DFT results

Q: What does DFT-PBE give for rhombohedral La$_3$LuZr$_4$O$_{14}$ in R$\bar{3}$m (remark: doubtful: it includes the strain energy of another functional's geometry)?
A: The La$_2$Zr$_2$O$_7$–Lu$_2$Zr$_2$O$_7$ mixing energy (Fd$\bar{3}$m endmembers as reference) is 4.592 meV atom⁻¹.